Simulation summary

| Formula | Symmetry | Case | Method | Remark | Formation energy above that of the most favorable C site, at the Al-rich extreme where the formation energy of a native defect falls to zero [eV] | Formation energy above that of the most favorable C site, at the Zr-rich extreme where the formation energy of a native defect falls to zero [eV] | Formation energy relative to the most stable C site, at the midpoint of the chemical potential range [eV] |
|---|---|---|---|---|---|---|---|
| Al₃Zr | I4/mmm, #139 | off-center substitutional C at the Al site, Wyckoff position 4e (Al), D0_23 phase | r²SCAN | not checked against measurements | 2.25 | 1.21 | 1.68 |